Simulation summary

| Formula | Symmetry | Case | Functional | Remark | Result |
|---|---|---|---|---|---|
| Bi$_{5}$Y$_{6}$Te | C2/m, No. 12 | - | HSE06 | doubtful: it includes the strain energy of another functional's geometry | enthalpy of formation -1.24 eV/atom |
| PdPtFeV(100) surface | I$\bar{4}$m2, No. 119 | 3.8-Å-thick slab | HSE06 | doubtful | work function φ 4.39 eV |
| Ca$_{2}$RaSb$_{2}$ | P$\bar{3}$m1, No. 164 | tin at the antimony position, 1 out of 12 | HSE06 | - | calculated widest gap in the density of states around E$_{F}$ 0.727 eV; calculated electronic gap between occupied and empty levels 0.679 eV; net spin magnetisation per cell 1 μ_B; largest local magnetic moment (spin contribution) 0.269 μ_B |
| PtS | P4$_{2}$/m, No. 84 | cobalt at the platinum position (site 3 of 3), doped with 12.5% cobalt | BLYP | - | calculated electronic gap between occupied and empty levels 0.000 eV |
| Al$_{3}$In$_{2}$PAs$_{4}$(010) surface | Cm, No. 8 | 4.1-Å-thick slab | PBEsol | - | valence band maximum below the vacuum level 5.52 eV |
| SnSr$_{2}$S$_{3}$(001) surface | C2/c, No. 15 | 11.9-Å-thick slab | HSEsol | - | calculated lowest direct band-gap energy E$_{dir}$ 2.580 eV |
| Ga3B2P3Sb2 | R3m | (11-20) surface, 7.5 Å film | r2SCAN | - | surface energy 0.47 J m-2 |
| Sn2AsTe | R-3m | (11-20) surface, 6.3 Å film | r2SCAN | - | surface energy 0.44 J m-2 |
| Rh$_{4}$YSr$_{2}$Sb$_{3}$ | P$\bar{4}$m2, No. 115 | neutral rhodium monovacancy (site 3 of 3), 30-atom host supercell | HSE06 | - | DOS near E$_{F}$ (about ±0.4 eV) 0.489 states/eV per atom |
| In$_{4}$Mo$_{2}$Sc | I4/mmm, No. 139 | - | MS0 | - | enthalpy of formation -0.01 eV/atom |
| Al$_{4}$GaFe$_{5}$(110) surface | P4/mmm, No. 123 | 4.0-Å-thick slab | PBEsol | - | DOS near E$_{F}$ (about ±0.2 eV) 0.986 states/eV per atom; spin polarization around the Fermi energy -50.75 %; largest local magnetic moment (spin contribution) 2.149 μ_B |
| HPN$_{2}$(100) surface | P2$_{1}$2$_{1}$2$_{1}$, No. 19 | 7.0-Å-thick slab | LDA | - | calculated lowest direct band-gap energy E$_{dir}$ 2.033 eV |